First-principles data

1. RbNi4Sn5 (space group P-6m2): PBE E$_{f}$ -0.14 eV atom⁻¹
2. CoIrZnGa (space group F-43m): r²SCAN E$_{f}$ -0.23 eV atom⁻¹
3. CuSe (space group P-3m1): r²SCAN E$_{f}$ -0.13 eV atom⁻¹; vs measured: CuSe (α, P63/mmc): formation enthalpy -39.5 kJ/mol (298.15 K, direct synthesis calorimetry)
4. UO$_{2}$Br$_{2}$ (space group Cmce, No. 64): r2SCAN+rVV10 E$_{f}$ -2.25 eV atom⁻¹; vs measured: UO2Br2 (phase not stated): formation enthalpy -2.399 eV/atom (298 K)
5. TaO(PO$_{4}$) (space group C2/c, No. 15): r²SCAN E$_{f}$ -2.79 eV atom⁻¹
6. YCo$_{2}$B$_{2}$ (space group I4/mmm, No. 139): PBE E$_{f}$ -0.58 eV atom⁻¹
7. NbSeS$_{2}$ (space group P2$_{1}$/m, No. 11): optB86b-vdW E$_{f}$ -0.82 eV atom⁻¹
8. Ag$_{2}$Si$_{2}$O$_{5}$ (space group Ccc2, No. 37): r²SCAN E$_{f}$ -2.00 eV atom⁻¹
9. Rb$_{3}$FeO$_{4}$ (space group Fmm2, No. 42): r2SCAN+U E$_{f}$ -1.46 eV atom⁻¹
10. Sr$_{2}$IrTaO$_{6}$ (space group C2/m, No. 12): r²SCAN E$_{f}$ -2.68 eV atom⁻¹
11. ZrCl (space group R$\bar{3}$m, No. 166): optB86b-vdW E$_{f}$ -1.47 eV atom⁻¹; vs measured: formation enthalpy -63 kcal/mol (single crystal, 298.15 K)
12. YHSe (space group R$\bar{3}$m, No. 166), NSP calculation: r2SCAN+rVV10 E$_{f}$ -1.32 eV atom⁻¹
13. AgAlO$_{2}$ (space group P6$_{3}$/mmc, No. 194): r2SCAN+rVV10 E$_{f}$ -2.23 eV atom⁻¹
14. Cs$_{6}$S$_{11}$ (space group P1, No. 1): r2SCAN+rVV10 E$_{f}$ -0.88 eV atom⁻¹
15. RbKBi2O6 (space group C2): r²SCAN E$_{f}$ -1.22 eV atom⁻¹
16. LiAlAs2O7 (space group C2): r²SCAN E$_{f}$ -1.98 eV atom⁻¹
17. MgZn$_{6}$Ge$_{4}$TeO$_{18}$ (space group P3, No. 143): PBEsol E$_{f}$ -1.62 eV atom⁻¹
18. Sc$_{3}$IrGa$_{3}$Ge$_{2}$ (space group P$\bar{6}$2m, No. 189): r²SCAN E$_{f}$ -0.85 eV atom⁻¹
19. HgTe (space group P3$_{2}$21, No. 154): r2SCAN+D4 E$_{f}$ -0.16 eV atom⁻¹; vs measured: HgTe (cubic, F-43m): formation enthalpy -32.2 kJ/mol (298 K)
20. BaZnCl$_{4}$ (space group Pnna, No. 52): r²SCAN E$_{f}$ -2.18 eV atom⁻¹
21. CsNa$_{2}$BN$_{2}$ (space group I4/mmm, No. 139): r²SCAN E$_{f}$ -0.64 eV atom⁻¹
22. CaNdNi2 (space group P3m1): r²SCAN E$_{f}$ -0.20 eV atom⁻¹
23. Nd$_{8}$CdS$_{9}$F$_{8}$ (space group I4/mmm, No. 139): r²SCAN E$_{f}$ -3.14 eV atom⁻¹
24. CaHPO$_{4}$ (space group Cmc2$_{1}$, No. 36): r²SCAN E$_{f}$ -2.48 eV atom⁻¹; vs measured: CaHPO4 (P-1): formation enthalpy -1814.4 kJ/mol (single crystal, 298 K)
25. GdRuP (space group P4/nmm, No. 129): r²SCAN E$_{f}$ -1.09 eV atom⁻¹
26. Na2SnCl6 (space group P-31m): r2SCAN+rVV10 E$_{f}$ -1.65 eV atom⁻¹
27. BaTlGeH (space group P3m1, No. 156): r2SCAN+rVV10 E$_{f}$ -0.43 eV atom⁻¹
28. YTiO3Br (space group C2/m): r²SCAN E$_{f}$ -3.29 eV atom⁻¹
29. Ca2PCl (space group C2/c): r2SCAN+rVV10 E$_{f}$ -1.98 eV atom⁻¹
30. ZrWRu$_{2}$P$_{2}$ (space group P2$_{1}$/m, No. 11): r²SCAN E$_{f}$ -0.79 eV atom⁻¹
31. KTlSiF$_{6}$ (space group F$\bar{4}$3m, No. 216): r²SCAN E$_{f}$ -3.14 eV atom⁻¹
32. Li$_{2}$PdF$_{4}$ (space group P2$_{1}$/c, No. 14): r2SCAN+rVV10 E$_{f}$ -2.41 eV atom⁻¹